Calculated properties

compound & space group & case & method & remark & energy of formation [eV/atom] & experimental value \\
\hline
SbO2Br & P4/mmm & - & DFT-r2SCAN & doubtful: it includes the strain energy of another functional's geometry & -0.88 & - \\
NaBe3NiF9 & P-6c2 & - & PBE+U & - & -3.23 & - \\
LaScInBiO6 & Pm & - & DFT-PBEsol & - & -2.36 & - \\
Ruddlesden-Popper barium orthoplumbate & I4/mmm & - & DFT-PBEsol & doubtful: it includes the strain energy of another functional's geometry & -2.07 & - \\
1T-tungsten disulphide & - & - & rev-vdW-DF2 & - & -0.68 & WS2 (hexagonal, P63/mmc): formation enthalpy -259.4 kJ/mol, or -0.8962 eV/atom (298 K) \\
LaSc2In2N5 & R3m & - & PET-OMAD-S+D3(BJ) (machine-learned potential) & - & -1.05 & - \\
HfSiN2O & Cm & - & SCAN & doubtful: it includes the strain energy of another functional's geometry & -2.04 & - \\
WReS4 & P-6m2 & - & MACE-MPA-0 (machine-learned potential) & doubtful: it includes the strain energy of another functional's geometry & -0.57 & - \\
MgZnTe2 & P-4m2 & - & DFT-PBEsol & - & -0.59 & - \\
SrMnInF7 & C2/c & - & PBE+U & - & -3.24 & - \\
LaAgTi2O6 & P4/mmm & - & DFT-PBE & - & -2.74 & - \\
Ta2Nb3As5 & R-3m & - & WC & doubtful: it includes the strain energy of another functional's geometry & -0.17 & - \\
In2AlAs3 & P3m1 & - & PET-OMat-S (machine-learned potential) & - & -0.29 & - \\
PbBPF10 & P-62m & - & PET-MAD-S 1.6 (machine-learned potential) & - & -2.90 & - \\
YRh5 & P6/mmm & - & DFT-PBEsol & - & -0.26 & - \\
BaCaF2Cl2 & R-3m & - & DFT-PBE & - & -2.93 & - \\
VNbCN & R3m & - & PET-OMat-S (machine-learned potential) & - & -0.74 & - \\
CdCoO2 & Pbam & - & PBE+U & - & -1.10 & - \\
CoPtIr2Si4 & Pm & - & DFT-PBE & - & -0.66 & - \\
SnGe2Sb2Te6 & R3m & - & MACE-MPA-0 (machine-learned potential) & doubtful: it includes the strain energy of another functional's geometry & -0.14 & - \\
InBN2 & P-6m2 & - & DFT (LDA) & doubtful: it includes the strain energy of another functional's geometry & 0.65 & - \\
LaCu2AlO4 & C2/m & - & DFT-PBEsol & - & -2.07 & - \\
Cs2CoP2O7 & P-421m & - & PBE+U & - & -2.49 & - \\
BaFe2TiO6 & P4/mmm & - & DFT-PBEsol & doubtful & -1.81 & - \\
LiCdCoF6 & P-31c & ferromagnetically ordered & DFT-PBEsol & - & -2.25 & - \\
PbCdSSe & R3m & - & DFT-PBEsol & - & -0.52 & - \\
BiAl3O6 & Pm & - & MACE-MPA-0 (machine-learned potential) & - & -2.46 & - \\
Li3Ag3Cl5Br & P3m1 & - & DFT (LDA) & - & -1.35 & - \\
WTiS3Te & P3m1 & - & PBE+D3(BJ) & - & -0.89 & - \\
Si3C2Ge & Pmm2 & - & PET-OMat-S (machine-learned potential) & - & 0.18 & - \\
Cu3GeO4 & C2/m & - & rev-vdW-DF2 & - & -0.72 & - \\
KSn2AsBr2 & P-6m2 & - & rev-vdW-DF2 & - & -0.87 & - \\